Calculated properties

Tl<sub>2</sub>SnAs<sub>2</sub>O<sub>6</sub> [P-3m1, no. 164], (0001)-oriented surface | the study of adsorption in HSE06 (starting from r2SCAN+rVV10's structures) | energy of adsorption of CO from the Heyd–Scuseria–Ernzerhof (HSE06) functional 0.01 eV
BiCuBr4 [P4122], (110) surface, slab: large | the study of adsorption in HSE06 (starting from r2SCAN's structures) | energy of adsorption of CO from the Heyd–Scuseria–Ernzerhof (HSE06) functional -0.54 eV
Cu<sub>2</sub>BeSiSe<sub>2</sub>S<sub>2</sub> [C2, no. 5], (30-1)-oriented surface, slab: large | the study of adsorption in HSE06 (starting from r2SCAN's structures) | energy of adsorption of CO from the Heyd–Scuseria–Ernzerhof (HSE06) functional -0.57 eV
AgCuSn5Te7 [P1], (12-1) surface | the study of adsorption in HSE06 (starting from r2SCAN's structures) (remark: on one of two sides that nearly tie) | energy of adsorption of CO from the Heyd–Scuseria–Ernzerhof (HSE06) functional -0.34 eV | HSE06-calculated ΔE_H* − ΔE_CO* 0.44 eV
silver molybdate (Ag<sub>2</sub>MoO<sub>4</sub>) [Cmcm, no. 63], (010)-oriented surface, slab: large | the study of adsorption in HSE06 (starting from r2SCAN+rVV10's structures) | energy of adsorption of CO from the Heyd–Scuseria–Ernzerhof (HSE06) functional -0.21 eV
CuMg2InW4O16 [P2/c], (010) surface, slab: large | the study of adsorption in HSE06 (starting from r2SCAN's structures) | energy of adsorption of CO from the Heyd–Scuseria–Ernzerhof (HSE06) functional -0.76 eV
HgAl<sub>2</sub>S<sub>4</sub> [Pc, no. 7], (010)-oriented surface | the study of adsorption in HSE06 (starting from r2SCAN+rVV10's structures) | energy of adsorption of CO from the Heyd–Scuseria–Ernzerhof (HSE06) functional -0.57 eV
BaAg2SiO4 [I222], (010) surface, slab: large | the study of adsorption in HSE06 (starting from r2SCAN's structures) | energy of adsorption of CO from the Heyd–Scuseria–Ernzerhof (HSE06) functional -0.55 eV